Within hybrid DFT (HSE06), Sc4BAs2 [I4/mmm] (on the lattice of Sc4BSb2) is found to have a density of states within about 0.2 eV of the Fermi level of 0.563 states/eV per atom.